First-principles data

r²SCAN with semicore states predicts that a Zn atom (bonded to 4 O at 1.87 to 2.11 Å) in amorphous InGaZnO4 with a low mass density of 4.75 g cm⁻³ (sample 3, generated by quenching, no defect introduced) (remark: such values missed their lab check; a learned potential made the glass) has a ⁶⁷Zn quadrupole coupling C_Q (eQV_zz/h) of -29.0 MHz.